First-principles data

Formula; Symmetry; System; Theory; Maximum distance from O to its first-shell neighbors [Å]; out-of-plane strain ε⊥ for the (001) orientation [%]
GeSiO4; Cmmm; +2% biaxial strain in the (001) plane; PBEsol; 1.978; -1.084